GGA-PBEsol predicts that the (11-20) trigonal indium aluminum nitride InAlN₂ surface [#156] (d_slab = 8.3 Å) has an ionisation energy of 5.39 eV. r²SCAN predicts that the (0 0 1) orthorhombic molybdenum monoboride surface (d_slab = 10.7 Å) has a work function φ of 4.25 eV. GGA-PBE gives the (1 0 0) orthorhombic palladium nickel germanide PdNiGe₂ surface [#31] (d_slab = 5.2 Å) a work function φ of 4.35 eV. r²SCAN predicts that a neutral missing In atom (VIn) (site 2 of 2) in trigonal indium gallium antimonide In₂GaSb₃ [#156] (supercell size: 24 atoms) has an average outward movement of the atoms coordinating the defect site of -0.346 Å and a largest host-atom relaxation distance of 0.387 Å. SevenNet-l3i5 (machine-learned potential) gives trigonal molybdenum chromium nitride Mo₃CrN₄ [#164] (remark: without LO-TO splitting) a maximum zone-center phonon frequency (no LO-TO splitting) of 635 cm⁻¹. GGA-PBE predicts that the (1 0 0) face of orthorhombic Ni₂CuSn intermetallic [#40] (d_slab = 6.4 Å) has an E_surf of 1.46 J/m². DFT-LDA gives a (11-20) film of AlCu (about 8 Å thick, with In for the outermost Al) (remark: doubtful) a near-Fermi-level density of states (DOS, window half-width ≈ 0.2 eV) of 0.270 states/eV per atom. GGA-PBE gives a neutral Zr-on-Co antisite (ZrCo) in tetragonal Zr₄CoAu intermetallic [#97] (supercell size: 24 atoms) an average outward movement of the atoms coordinating the defect site of 0.132 Å and a largest host-atom relaxation distance of 0.151 Å. HSE gives the (0 1 0) monoclinic Ge₂Sc₂Se₂Te₃ surface [#8] (d_slab = 8.5 Å) an ionisation energy of 5.15 eV. HSE predicts that zinc-blende SiGe has a computed E_gap of 1.11 eV. Measurements on Si0.5Ge0.5 (alloy, amorphous) find an optical gap of 1.45 eV (film, hydrogenated a-Si,Ge:H, about 50 at.% Ge, glow discharge, Tauc plot). HSE06@PBE predicts that the (0001) hexagonal lanthana surface [#164] (d_slab = 12.1 Å) has a conduction band minimum below the vacuum level of 0.98 eV. Experimentally, La2O3 (P-3m1) has an electron affinity of 1.9 eV. PBE+D3 gives a neutral B vacancy in AlBNP [P3m1] (36-atom cell) (remark: doubtful) a total magnetization of the cell of 0.000 μ_B and a largest local spin magnetic moment μ_spin of 0.000 μ_B.